{"compound": "Rb3MgScHfO6", "space_group": "P-6c2", "method": "r2SCAN+rVV10", "modulus of rigidity [GPa]": 62, "E [GPa]": 155}